| formula | symmetry | system | functional | remark | average in-plane stress (σxx + σyy)/2 (tensile > 0) [GPa] |
|---|---|---|---|---|---|
| PdSn4 | Ccce | +2% biaxial strain in the (001) plane | GGA-PBEsol | - | 1.283 |
| CaSb | No. 194 | +3% (0001) biaxial strain | TPSSh | - | 2.229 |
| Au₃Ca₂Ga₄Ni | No. 115 | +3.6% (100) biaxial strain | r2SCAN+rVV10 | - | 3.042 |
| As₃PPu₄ | No. 221 | +1.5% (001) biaxial strain | r²SCAN | - | 2.805 |
| CuInBr4 | C2/m | -1.2% biaxial strain in the (100) plane | LDA | - | -0.936 |
| CoPSe | P21/c | +2.4% biaxial strain in the (100) plane, other dimensions held | r²SCAN | - | 7.989 |
| AsPbPd₅ | No. 123 | -1.6% (001) biaxial strain | LDA | - | -3.736 |
| InSb₂Sn | No. 123 | -1% (001) biaxial strain | r2SCAN-L | - | -1.472 |
| AlBCu₄Ga₂S₈ | No. 5 | (001) in-plane biaxial strain of -1.5%, no out-of-plane cell relaxation | r²SCAN | - | -3.544 |
| Au₅Sn | No. 155 | -1.5% (0001) biaxial strain | r²SCAN | - | -2.800 |
| Sn6TeSe | Pmm2 | +1.6% biaxial strain in the (010) plane | GGA-PBEsol | - | 1.895 |
| BCaNPd | No. 129 | (110) in-plane biaxial strain of +3%, no out-of-plane cell relaxation | GGA-PBEsol | - | 8.686 |
| Mn2Rh3Sb | P-3m1 | +1.5% biaxial strain in the (0001) plane | GGA-PBEsol | - | 5.156 |
| BaF₆Ni | No. 166 | +3% (0001) biaxial strain | GGA-PBEsol | - | 2.419 |
| In₃Ru | No. 136 | (110) in-plane biaxial strain of +3%, no out-of-plane cell relaxation | r²SCAN | - | 5.576 |
| half-Heusler CuMgSb | No. 216 | -1.5% (001) biaxial strain | PBEsol+D3(BJ) | doubtful | -2.058 |
| FePt2Zn | P4/mmm | +2.4% biaxial strain in the (001) plane, other dimensions held | SOGGA | - | 10.42 |
| DyNiRu | No. 74 | -2.4% (100) biaxial strain | GGA-PBEsol | - | -3.961 |
| CoGaRuTa | No. 216 | +1% (111) biaxial strain | r²SCAN | - | 4.151 |
| O₂Zr | No. 29 | +3% (010) biaxial strain | GGA-PBEsol | - | 9.617 |
| Ba₂F₁₂HfZr | No. 21 | (100) in-plane biaxial strain of +1.5%, no out-of-plane cell relaxation | r²SCAN | - | 2.842 |
| chloranil (C₆Cl₄O₂) | - | +3% (001) biaxial strain | CHGNet 0.3.0+D3(BJ) (machine-learned potential) | doubtful: it relaxed to a cell whose proportions differ from the given one's by over 8% | 0.236 |
| AsHgSb | No. 156 | (0001) in-plane biaxial strain of +2%, no out-of-plane cell relaxation | GGA-PBEsol | - | 2.038 |
| AlBaGa₆InSr | No. 44 | -1% (010) biaxial strain | GGA-PBEsol | - | -0.756 |
| Ba₆MoO₁₂W | No. 148 | (101̄0) in-plane biaxial strain of +2%, no out-of-plane cell relaxation | GGA-PBEsol | - | 3.545 |
| Sb₄Sc₂Zn | No. 115 | +1.6% (001) biaxial strain | GGA-PBEsol | - | 1.533 |
| Ag₂BiIn₅Ni₂ | No. 156 | -3% (0001) biaxial strain | HSE | - | -2.651 |
| BiIn | No. 129 | (100) in-plane biaxial strain of -3.6%, no out-of-plane cell relaxation | MS0 | - | -3.609 |
| AgAu₂Ca₃Tl₃ | No. 189 | +3% (0001) biaxial strain | r²SCAN | - | 2.287 |
| Fe₅Pt₂Rh | No. 139 | +1% (001) biaxial strain | GGA-PBEsol | - | 1.931 |
| GeNi₂Si | No. 129 | -3% (001) biaxial strain | GGA-PBEsol | - | -9.417 |
| Cd₂SSe₃Te₂Zn₄ | No. 8 | -3% (001) biaxial strain | r²SCAN | - | -3.430 |